Calculated properties

Task: estimate the r²SCAN result for Ge at the Σ17 (530)[001] symmetric tilt grain boundary in bcc Mo (most stable site, one solute atom per 0.87 nm²).
Answer: nearest Mo neighbor distance of the Ge solute 2.48 Å, atoms-in-molecules (AIM) charge of the Ge solute atom -0.67 e and Voronoi volume of the Ge solute 16.0 Å^3